{"compound": "Sr2Ni3(100) surface", "space_group": "Immm", "system": "8.4 Å thick film", "method": "HISS", "DOS within ~0.2 eV of EF [states/eV per atom]": 0.495}
{"compound": "MgAg3Ga3", "space_group": "R-3m", "system": "(10-11) surface, 12.6 Å film", "method": "r2SCAN+SOC", "remark": "doubtful", "DOS within ~0.2 eV of EF [states/eV per atom]": 0.265}
{"compound": "BaLa2Zn3(110) surface", "space_group": "P4/mmm", "system": "10.7 Å thick film", "method": "PBEsol", "remark": "doubtful", "DOS within ~0.2 eV of EF [states/eV per atom]": 0.873}
{"compound": "Zr2Co2Al(010) surface", "space_group": "Immm", "system": "10.4 Å thick film", "method": "PBEsol", "DOS within ~0.2 eV of EF [states/eV per atom]": 0.857}
{"compound": "Ca3Mg2Zn2", "system": "(100) film, about 11 Å thick (on the ordered crystal's own axes), with Al for the outermost Mg", "method": "HISS", "DOS within ~0.2 eV of EF [states/eV per atom]": 0.575}
{"compound": "rock-salt CeSb(001) surface", "system": "9.4 Å thick film", "method": "optPBE-vdW", "DOS within ~0.2 eV of EF [states/eV per atom]": 2.542, "spin polarisation near the Fermi level [%]": 88.34, "maximum local spin moment [μB]": 0.863}
{"compound": "LaRhAsO(100) surface", "space_group": "P4/nmm", "system": "8.2 Å thick film", "method": "LDA", "DOS within ~0.2 eV of EF [states/eV per atom]": 0.237}
{"compound": "InPd4Sb3", "space_group": "Imm2", "method": "HSE06", "DOS within ~0.2 eV of EF [states/eV per atom]": 0.336}
{"compound": "Nb4VIr5(101) surface", "space_group": "P4/mmm", "system": "11.2 Å thick film", "method": "LDA", "DOS within ~0.2 eV of EF [states/eV per atom]": 0.837}
{"compound": "Ru3Co3Ni2Al4(100) surface", "space_group": "P2/m", "system": "12.1 Å thick film", "method": "PBEsol", "DOS within ~0.2 eV of EF [states/eV per atom]": 1.000, "spin polarisation near the Fermi level [%]": -9.89, "maximum local spin moment [μB]": 0.993}
{"compound": "Y2Rh2Zn(010) surface", "space_group": "C2/c", "system": "10.6 Å thick film", "method": "r2SCAN", "DOS within ~0.2 eV of EF [states/eV per atom]": 0.563}
{"compound": "YCoGa(10-10) surface", "space_group": "P-62m", "system": "17.9 Å thick film", "method": "HSE06", "DOS within ~0.2 eV of EF [states/eV per atom]": 0.549}
{"compound": "ScCuGe(10-10) surface", "space_group": "P-62m", "system": "22.3 Å thick film", "method": "HISS", "DOS within ~0.2 eV of EF [states/eV per atom]": 0.105}
{"compound": "Sc6MnAs2", "space_group": "P-62m", "method": "r2SCAN", "DOS within ~0.2 eV of EF [states/eV per atom]": 0.653}
{"compound": "Nb2Co3Sn", "system": "slab model of the (10-10) surface, slab thickness of about 9 Å, indexed in the ordered cell, Co atoms nearest the surface replaced with Rh", "method": "HSE06", "DOS within ~0.2 eV of EF [states/eV per atom]": 0.643}
{"compound": "TaNb2Mn3(110) surface", "space_group": "P4/mmm", "system": "6.4 Å thick film", "method": "PBEsol", "DOS within ~0.2 eV of EF [states/eV per atom]": 1.047, "spin polarisation near the Fermi level [%]": -39.49, "maximum local spin moment [μB]": 1.699}
{"compound": "AuAg4In(100) surface", "space_group": "C2/m", "system": "4.3 Å thick film", "method": "r2SCAN", "remark": "doubtful", "DOS within ~0.2 eV of EF [states/eV per atom]": 0.353}
{"compound": "SrMgLaIn(110) surface", "space_group": "P4mm", "system": "11.1 Å thick film", "method": "MVS", "DOS within ~0.2 eV of EF [states/eV per atom]": 0.877}
{"compound": "Ti2VPd8(001) surface", "space_group": "C2/m", "system": "11.9 Å thick film", "method": "PBEsol", "DOS within ~0.2 eV of EF [states/eV per atom]": 0.749}
{"compound": "Hf2RuRh(110) surface", "space_group": "P4/mmm", "system": "4.5 Å thick film", "method": "BLYP", "DOS within ~0.2 eV of EF [states/eV per atom]": 0.688}
{"compound": "LaRh2P2(100) surface", "space_group": "P4/nmm", "system": "6.2 Å thick film", "method": "HSE06", "DOS within ~0.2 eV of EF [states/eV per atom]": 0.336}
{"compound": "VSn3S3Se5", "space_group": "Pm", "system": "sheet, 1 layer", "method": "LDA", "DOS within ~0.2 eV of EF [states/eV per atom]": 0.285, "maximum local spin moment [μB]": 0.000}
{"compound": "PuCl3(0001) surface", "space_group": "P6_3/m", "system": "8.3 Å thick film", "method": "PBEsol", "remark": "doubtful", "DOS within ~0.2 eV of EF [states/eV per atom]": 1.910, "spin polarisation near the Fermi level [%]": 100}
{"compound": "MoSi2", "system": "slab model of the (101) surface, around 12 Å in thickness", "method": "PBEsol", "DOS within ~0.2 eV of EF [states/eV per atom]": 0.441}
{"compound": "FePdNi4(110) surface", "space_group": "C2/m", "system": "6.4 Å thick film", "method": "LDA", "DOS within ~0.2 eV of EF [states/eV per atom]": 1.286, "spin polarisation near the Fermi level [%]": -73.86, "maximum local spin moment [μB]": 2.926}
{"compound": "HfPdSi(010) surface", "space_group": "P2_1/m", "system": "7.8 Å thick film", "method": "PBEsol", "DOS within ~0.2 eV of EF [states/eV per atom]": 0.561}
{"compound": "IrIn2", "space_group": "I4/mcm", "system": "(101) surface, 10.7 Å film", "method": "r2SCAN+rVV10", "DOS within ~0.2 eV of EF [states/eV per atom]": 0.357}
{"compound": "PtPdCu2", "system": "(110) film, about 8 Å thick, with Mg for the outermost Cu", "method": "PBEsol", "DOS within ~0.2 eV of EF [states/eV per atom]": 0.405}
{"compound": "RhPt4Al5(101) surface", "space_group": "P4/m", "system": "5.6 Å thick film", "method": "r2SCAN+SOC", "DOS within ~0.2 eV of EF [states/eV per atom]": 0.368}
{"compound": "Sc4AuSe3", "space_group": "P2/c", "system": "(110) surface, 9.8 Å film", "method": "r2SCAN", "DOS within ~0.2 eV of EF [states/eV per atom]": 0.721}
{"compound": "LiRaAgAs2(100) surface", "space_group": "I-4m2", "system": "9.2 Å thick film", "method": "PBEsol", "DOS within ~0.2 eV of EF [states/eV per atom]": 0.155}
{"compound": "NiAu2Zn", "system": "slab model of the (110) surface, approx. thickness 8 Å, Ag instead of the outermost Au", "method": "WC", "DOS within ~0.2 eV of EF [states/eV per atom]": 0.505}